DFT-HSE06 gives β-CK2O3 a calculated lowest direct bandgap of 5.52 eV and a mass density of 2.38 g/cc. Experiment gives CK2O3 (monoclinic, P21/c) a density of 2.428 g/cm³.
DFT-r2SCAN predicts that HgBeTe2 (mercury beryllium telluride) (I-42d) has a calculated lowest direct bandgap of 1.43 eV.
DFT-r2SCAN predicts that LiGaGe-type LiSbZn has a calculated lowest direct bandgap of 0.81 eV.